Cu3YS3 (P-31m), 300 K; DFT-r2SCAN; upper cut-off frequency enclosing 50% of the integrated spectral thermal conductivity κ(ω) for 100 nm grains 46 cm^-1; upper cut-off frequency enclosing 90% of the integrated spectral thermal conductivity κ(ω) for 100 nm grains 101 cm^-1
Sr4OBr6 (P6_3mc); r²SCAN+rVV10; √⟨u²⟩ per Cartesian component for Sr at 0 K 0.046 Å; √⟨u²⟩ per Cartesian component for O at 0 K 0.060 Å; √⟨u²⟩ per Cartesian component for Br at 0 K 0.051 Å
Mn3Al9Si (P63/mmc), at 600 K; DFT-r2SCAN (remark: metallic, and in good metals electrons carry most of the heat; the lattice part leaves out scattering by electrons, so may be too high); lattice thermal conductivity along the a axis 3.5 W m-1 K-1; b-direction phonon thermal conductivity k_ph 3.5 W m-1 K-1; κ_lat (c axis) 4.0 W m-1 K-1
corundum-type Ta2Mg4O9 (P-3c1); DFT-r2SCAN; √⟨u²⟩ per Cartesian component for Mg at 298 K 0.072 Å; √⟨u²⟩ per Cartesian component for Ta at 298 K 0.056 Å; √⟨u²⟩ per Cartesian component for O at 298 K 0.071 Å
Mg2PSe (R3m); DFT-r2SCAN; √⟨u²⟩ per Cartesian component for Mg at 0 K 0.061 Å; √⟨u²⟩ per Cartesian component for P at 0 K 0.053 Å; √⟨u²⟩ per Cartesian component for Se at 0 K 0.044 Å
CoMn2Ge (Imm2); DFT-r2SCAN; per cent change in a-axis length for a unit-cell volume change of 1 per cent 0.27; percent change in lattice parameter b per 1% change in volume 0.36; percent change in lattice parameter c per 1% change in volume 0.38
Ru2Sb3P (Pm), at 300 K; DFT-r2SCAN; median mean free path of heat carriers 62 nm; median velocity of the phonons responsible for heat conduction 2.6 km s⁻¹; median lifetime of the phonons responsible for heat conduction 22 ps
Al2GaCu3Se6 (C2); DFT-r2SCAN; ion-clamped dielectric constant 7.70; ionic dielectric constant 2.05; refractive index (RI) 2.77; optical anisotropy Δn 0.007; R (below E_g) 0.221; electronic polarisability 42.9 Å³ per formula unit